evGW0 from r2SCAN gives AuGaO2 [R-3m] a minimum direct band gap (evGW0) of 2.98 eV.

Boltzmann equation in PET-MAD, on a structure that the potential relaxed and DFT didn't gives skutterudite Co2Sn3Se3 (temperature: 300) a MLIP-BTE ⟨κ_lat⟩ at room temperature of 6.66 W m⁻¹ K⁻¹, a lattice contribution to the thermal conductivity at room temperature, maximum over all directions (Boltzmann transport, machine-learnt potential) of 7.20 W m⁻¹ K⁻¹, a lattice thermal conductivity along the least conductive direction at room temperature (BTE, machine-learned potential) of 6.40 W m⁻¹ K⁻¹, a MLIP-based Boltzmann-transport lattice thermal conductivity anisotropy (highest/lowest direction) at room temperature of 1.13, an average lattice thermal conductivity without isotope scattering at room temperature from the Boltzmann transport equation with a machine-learned interatomic potential of 6.81 W m⁻¹ K⁻¹ and an avg. phonon linewidth/frequency (300 K, BTE, ML potential) of 0.58 %.

r²SCAN gives NaSrAu2Sb2 [P-3m1] a calculated energy band gap of 0.00 eV.

G0W0 with spin-orbit coupling gives Cs4BaSr3Sb3AsO12 [P3] a calculated energy band gap of 4.94 eV.

Boltzmann equation in PET-MAD, on a structure that the potential relaxed and DFT didn't gives LiZnGaSb2 [P-4m2] (temperature: 300) a ratio of coherences' conductivity κ_C to total lattice thermal conductivity at room temperature (Boltzmann equation, machine-learned force field) of 1.45 %, a Γ_4ph/Γ_total of heat-carrying modes (300 K, BTE, ML potential) of 20.4 %, a κ-weighted median phonon MFP (MLIP, BTE, 300 K) of 29.7 nm, a lattice thermal conductivity κ_a at room temperature (Boltzmann transport, ML potential) of 5.30 W m⁻¹ K⁻¹, a phononic thermal conductivity κ_ph parallel to the crystallographic b axis at room temperature from the BTE with a machine learning potential (MLP) of 5.30 W m⁻¹ K⁻¹ and a lattice contribution to the c-axis thermal conductivity at room temperature from Boltzmann transport theory with a machine learning potential (MLP) of 4.99 W m⁻¹ K⁻¹.

r²SCAN predicts that Li5Be2Si2 [P-3m1] has an atomic volume of 12.3 Å³/atom.

r²SCAN gives CoNi2Si6 [Immm] a bulk modulus of 184 GPa.

r2SCAN+U gives Mg3VO4 [I4/mmm] (temperature: 300) (remark: without scattering by spins) a r2SCAN+U Boltzmann-transport lattice thermal conductivity κ_l along the highest-κ direction at room temperature of 41.74 W m⁻¹ K⁻¹, an orientation-averaged κ_ph at room temperature with all elements monoisotopic (Boltzmann transport, r2SCAN with a Hubbard U correction) of 42.29 W m⁻¹ K⁻¹, an a-axis lattice thermal conductivity κ_lat at room temperature (r2SCAN+U, phonon BTE) of 41.74 W m⁻¹ K⁻¹, a b-axis lattice thermal conductivity κ_l at room temperature from Boltzmann transport theory at the r²SCAN+U level of 41.74 W m⁻¹ K⁻¹ and a r²SCAN+U Boltzmann transport lattice thermal conductivity κ_lat along [001] at room temperature of 37.69 W m⁻¹ K⁻¹.

r²SCAN gives NaMo2O4 [P-1] a density ρ of 5.34 g/cm3, an E_hull (compound itself excluded from the hull) of -15 meV per atom and a cohesive energy E_c of 5.43 eV/atom.

r2SCAN+rVV10 gives Cu2CdSiTeSe3 [Cm] an atomic volume of 23.4 Å³/atom.

r²SCAN predicts that K3AgO [Pm-3m] has a heat of formation of -0.64 eV/atom.

r²SCAN gives a (110)-oriented surface of Dy2Ni2PbSb [P-4m2] (nonmagnetic calculation) an electron work function of 3.88 eV.

r2SCAN+U predicts that KScMo3O8 [P63mc] has a heat of formation of -2.17 eV/atom.

r²SCAN predicts that RbTlAl2O4 [R3] has a calculated energy band gap of 4.48 eV.

GGA-PBEsol predicts that LiMgCoB6 [Pmma] has a logarithmically averaged phonon energy ħω_log of 42.7 meV, a London penetration depth λ_L in the clean limit of 82 nm, a ξ_clean of 97 nm, a superconducting gap variation over the Fermi surface of 46 % and a λ⟨ω²⟩ of 1638 meV².

Boltzmann equation in r2SCAN+U predicts that MgMnF4 [Cmmm] (temperature: 300) has an average frequency-normalised phonon broadening at room temperature from r2SCAN+U Boltzmann transport calculations of 2.28 % and a relative contribution of phonon coherences to the lattice thermal conductivity at room temperature (BTE, r2SCAN+U) of 3.78 %.

anisotropic Eliashberg theory in r2SCAN gives Zr4Nb4Ni [Cmcm] (spin-orbit: if heavy) a T_c (anisotropic Eliashberg, r2SCAN, any SOC correction included) of 9.8 K.

linear response in r2SCAN gives ordered Cu3Ge0.5Si0.5 [Fm-3m] an electron-phonon coupling constant λ of 0.30.

strained cells' levels (r2SCAN, without spin-orbit coupling) gives AgMgAuSiTe4 [I-4] (temperature: 600, bands: hse06, carriers: electrons, doping: 19) a deformation potential constant E_1 for electrons of 5.2 eV.

r²SCAN predicts that CoNi6Pd [Fm-3m] has a magnetization M of 0.83 μ_B/atom.

LDA gives Zr3RuRhPtIn3 [P-6] a heat of formation of -0.67 eV/atom.

r2SCAN+rVV10 gives the (21-31) surface of PtGe2S2 [R-3] a surface energy σ of 0.99 J/m^2.

HSE06 predicts that Be2Si2C3 [I-4m2] has a calculated smallest valence-to-conduction band separation at the same k-point of 2.42 eV.

r2SCAN+U predicts that MgMn(CO3)2 [R-3] has a density ρ of 3.38 g/cm3 and an E_hull (compound itself excluded from the hull) of -1 meV per atom.

r2SCAN+rVV10 gives ZnGa2GeP4 [I-42m] a bulk modulus of 89 GPa.

Meep, on r2SCAN+rVV10 with the gap of HSE06 gives BaBiO2Br [Pnma] (gap: HSE06, wavelength: 193, period: 100, width: 30, height: 150) a wire-grid extinction ratio (ER) at λ = 193 nm of 38.4 dB and a WGP transmission T (λ = 193 nm) of 25 %.

r2SCAN+rVV10 predicts that Li4CuHgGe2 [P-4m2] has a heat of formation of -0.33 eV/atom.

r2SCAN, for the best-conducting or the mean polarisation predicts that Y6Bi2O6Te [I4/mmm] has an E_pl of the lowest plasmon mode (best-conducting or average polarization) of 1.92 eV.

HSE06 predicts that NaBaBi [P-62m] has a calculated energy band gap of 0.90 eV.

r2SCANh predicts that ferroelectric perovskite cadmium metatitanate [Pna2_1] has an electronic part of the relative permittivity (ε_el) of 5.68, a lowest optical phonon frequency ω_opt(Γ) of 85 cm-1 and a maximum zone-center phonon frequency with LO-TO splitting of 804 cm-1.

r²SCAN gives Ti2NbH7 [P-3m1] a density ρ of 4.84 g/cm3, an E_hull (compound itself excluded from the hull) of 69 meV per atom, a cohesive energy E_c of 3.55 eV/atom and a density of states at the Fermi energy of 0.32 per eV per atom.

Boltzmann equation in PET-OMat, on a structure that the potential relaxed and DFT didn't gives Gd2O3 [R-3c] (temperature: 300) a ratio of coherences' conductivity κ_C to total lattice thermal conductivity at room temperature (Boltzmann equation, machine-learned force field) of 3.96 %, a Γ_4ph/Γ_total of heat-carrying modes (300 K, BTE, ML potential) of 4.7 %, a κ-weighted median phonon MFP (MLIP, BTE, 300 K) of 70.2 nm, a lattice thermal conductivity κ_a at room temperature (Boltzmann transport, ML potential) of 8.61 W m⁻¹ K⁻¹, a phononic thermal conductivity κ_ph parallel to the crystallographic b axis at room temperature from the BTE with a machine learning potential (MLP) of 8.61 W m⁻¹ K⁻¹ and a lattice contribution to the c-axis thermal conductivity at room temperature from Boltzmann transport theory with a machine learning potential (MLP) of 7.78 W m⁻¹ K⁻¹. In the lab, Gd2O3 (Ia-3) shows a thermal conductivity of 0.1 W/(cm K), or 10 W/(m K).